compound & symmetry & system & theory & remark & result \\
\hline
β-thallium(I) tellurite & - & oxygen self-interstitial & r2SCAN+rVV10 with HSE06 band edges & further charges may be stable & (+2/0) transition level above the valence band 0.78 eV; (+2/0) transition level below the conduction band 2.32 eV; (-1/-2) double acceptor level above the valence band 1.72 eV; (-1/-2) double acceptor level below the conduction band 1.38 eV \\
YScO3 (yttrium orthoscandate) & P6_3cm & oxygen vacancy, 6c site (0.36, 0, 0.44) & DD-RSH-CAM & further charges may be stable & (+2/+1) double donor level above the valence band 4.30 eV; (+2/+1) double donor level below the conduction band 2.15 eV; (+1/0) donor level above the valence band 5.28 eV; (+1/0) donor level below the conduction band 1.17 eV \\
Cd2Na14O9 & P-3 & interstitial hydrogen & hybrid DFT (HSE06) & - & (+1/0) donor level above the valence band 2.79 eV; (+1/0) donor level below the conduction band 0.09 eV \\
ordered ZnTe0.5Se0.5 & R3m & fluorine substitutional on tellurium & hybrid DFT (HSE06) & - & (+1/-1) transition level above the valence band 1.38 eV; (+1/-1) transition level below the conduction band 0.16 eV \\
Zn2Si2SbAs3 & C2 & silicon vacancy & hybrid DFT (HSE06) & further charges may be stable & (+2/+1) double donor level above the valence band 0.06 eV; (+2/+1) double donor level below the conduction band 1.32 eV; (+1/0) donor level above the valence band 0.27 eV; (+1/0) donor level below the conduction band 1.11 eV; (0/-2) transition level above the valence band 1.04 eV; (0/-2) transition level below the conduction band 0.34 eV \\
cubic diamond (carbon) & - & substitutional oxygen atom adjacent to a substitutional sulfur atom & DFT (r2SCAN) & O_C–S_C(0) has rearranged away from the named sites; O_C–S_C(-1) has rearranged away from the named sites & (0/-1) acceptor level above the valence band 3.40 eV \\
Ag2MgSiSe3S & Cm & interstitial H & hybrid DFT (HSE06) & - & (+1/-1) transition level above the valence band 1.21 eV; (+1/-1) transition level below the conduction band 0.69 eV \\
orthorhombic-I zirconium(IV) oxide & Pbca & carbon substitutional on oxygen, 8c site (0.0, 0.02, 0.74) & DD-RSH-CAM & - & (+4/+3) transition level above the valence band 3.40 eV; (+4/+3) transition level below the conduction band 2.89 eV \\